DFT results

| crystal | case | functional | remark | log10 k_HPL at 100 °C (k in cm³/molecule/s) | log10 k_HPL at 200 °C (k in cm³/molecule/s) | log10 k_HPL at 300 °C (k in cm³/molecule/s) | log10 k_HPL at 400 °C (k in cm³/molecule/s) |
|---|---|---|---|---|---|---|---|
| gas-phase reaction MoH2Cp2 + Si(OH)(NH2)3 → MoH2(OSi(NH2)3)Cp + CpH | second reactant: a molecular model of a silanol on nitride; surface modeled: silicon nitride | transition-state theory with Eckart tunneling on r²SCAN-D4//ωB97X-D3(BJ) | not checked against measurements | -34.2 | -30.5 | -28.0 | -26.3 |
| the gas-phase silylation Al(CH3)2Cl + SiHCl3 → Al(SiCl3)(CH3)2 + HCl | - | transition-state theory with Eckart tunneling on r²SCAN-D4//ωB97X-D3(BJ) | not checked against measurements | -34.1 | -30.0 | -27.3 | -25.4 |
| gas-phase reaction Hf(CH3O)(MeCp)2(CH3) + Si(NH2)4 → Hf(NHSi(NH2)3)(CH3O)(MeCp)(CH3) + MeCpH | second reactant: a molecular model of an amino group; surface modeled: silicon nitride; MeCpH: 1-methylcyclopentadiene | transition-state theory with Eckart tunneling on ωB97M-V//ωB97X-D3(BJ) | not checked against measurements; another of the model's groups binds in the highest saddle, which may lie too low | -28.6 | -26.2 | -24.6 | -23.4 |
| the gas-phase protolysis Ru(EtCp)(dmpd) + N2H4 → Ru(NH2NH)(EtCp) + Hdmpd | Hdmpd: 2,4-dimethyl-1,3-pentadiene, dmpd: 2,4-dimethylpentadienyl | transition-state theory with Eckart tunneling on PBE0-D3(BJ)//ωB97X-D3(BJ) | the same calculation in ωB97M-V missed its lab check on rates | -27.9 | -23.6 | -21.8 | -20.7 |